Simulation summary

BaSrMg2 [Fm-3m, No. 225] by r²SCAN => permittivity at 633 nm (ε1) -2.8, permittivity at 633 nm (ε2) 13
Rh4B3 [R-3m, No. 166] by r²SCAN => permittivity at 633 nm (ε1) 2.3, permittivity at 633 nm (ε2) 18
Sr3Ag4Sn4 [Immm, No. 71] by r²SCAN => permittivity at 633 nm (ε1) -4.9, permittivity at 633 nm (ε2) 12
LuNiSi2 [Cmcm] by r²SCAN => permittivity at 633 nm (ε1) 6.3, permittivity at 633 nm (ε2) 15
IrInSn2 [Cmcm, No. 63] by r²SCAN => permittivity at 633 nm (ε1) 7.1, permittivity at 633 nm (ε2) 33
CaRhGa5 [P4/mmm, No. 123] by r²SCAN => permittivity at 633 nm (ε1) -11, permittivity at 633 nm (ε2) 29
CaPdZn3 [Cmcm, No. 63] by r²SCAN => permittivity at 633 nm (ε1) -13, permittivity at 633 nm (ε2) 14
Co2AuAl3 [P4/mmm, No. 123] by r²SCAN => permittivity at 633 nm (ε1) 2.3, permittivity at 633 nm (ε2) 12
TiSi [Cmcm] by r²SCAN => permittivity at 633 nm (ε1) 1.4, permittivity at 633 nm (ε2) 17
Hf2MnPt [P4/mmm, No. 123] by r²SCAN => permittivity at 633 nm (ε1) 11, permittivity at 633 nm (ε2) 23
Pd2Cu3 [P4/mmm, No. 123] by r²SCAN => permittivity at 633 nm (ε1) -9.9, permittivity at 633 nm (ε2) 18
LaNiPtGa2 [P4/nmm] by r²SCAN => permittivity at 633 nm (ε1) -6.6, permittivity at 633 nm (ε2) 16
Mg5Ga2Bi [I4/mcm, No. 140] by r²SCAN => permittivity at 633 nm (ε1) -3.1, permittivity at 633 nm (ε2) 29
Nb6Zn6N [Fd-3m] by r²SCAN => permittivity at 633 nm (ε1) 1.6, permittivity at 633 nm (ε2) 26
La2Rh4ZnSn3 [P-4m2, No. 115] by r²SCAN => permittivity at 633 nm (ε1) -0.36, permittivity at 633 nm (ε2) 18
La2Cu7Al12 [P-3, No. 147] by r²SCAN => permittivity at 633 nm (ε1) -7.5, permittivity at 633 nm (ε2) 31